The 12 Zn atoms in amorphous In-Zn oxide (In:Zn = 5:1) (defect-free, quenched sample 7) was studied in r2SCAN (remark: such values missed their lab check; a learned potential made the glass), where its mean absolute ⁶⁷Zn quadrupolar coupling constant C_Q over all sites equals 21.2 MHz, its average absolute nuclear quadrupole coupling constant (C_Q) of ⁶⁷Zn for the 8 sites with 4-fold oxygen coordination equals 21.7 MHz and its average absolute nuclear quadrupole coupling constant (C_Q) of ⁶⁷Zn for the 4 sites with 5-fold oxygen coordination equals 20.3 MHz.
The 36 Zn atoms in a-InGaZnO (In:Ga:Zn = 5:1:6) (pristine structure from quench run 7) was studied in HSE06 on r²SCAN geometries (remark: such values missed their lab check; a learned potential made the glass), where its mean absolute ⁶⁷Zn quadrupolar coupling constant C_Q over all sites equals 21.1 MHz, its average absolute nuclear quadrupole coupling constant (C_Q) of ⁶⁷Zn for the 27 sites with 4-fold oxygen coordination equals 21.7 MHz and its average absolute nuclear quadrupole coupling constant (C_Q) of ⁶⁷Zn for the 8 sites with 5-fold oxygen coordination equals 18.8 MHz.
Within HSE06 on r²SCAN geometries, the 54 Zn atoms in amorphous oxide of In and Zn in the atomic ratio 1:3 (pristine structure from quench run 6) (remark: such values missed their lab check; a learned potential made the glass) is found to have a mean absolute ⁶⁷Zn quadrupolar coupling constant C_Q over all sites of 22.0 MHz, an average absolute nuclear quadrupole coupling constant (C_Q) of ⁶⁷Zn for the 49 sites with 4-fold oxygen coordination of 20.6 MHz and an average absolute nuclear quadrupole coupling constant (C_Q) of ⁶⁷Zn for the 3 sites with 5-fold oxygen coordination of 22.1 MHz.
Within HSE06 on r²SCAN geometries, the 24 Zn atoms in amorphous oxide of In and Zn in the atomic ratio 2:1 (pristine structure from quench run 3) (remark: such values missed their lab check; a learned potential made the glass) is found to have a mean absolute ⁶⁷Zn quadrupolar coupling constant C_Q over all sites of 23.4 MHz, an average absolute nuclear quadrupole coupling constant (C_Q) of ⁶⁷Zn for the 19 sites with 4-fold oxygen coordination of 23.6 MHz and an average absolute nuclear quadrupole coupling constant (C_Q) of ⁶⁷Zn for the 4 sites with 5-fold oxygen coordination of 15.5 MHz.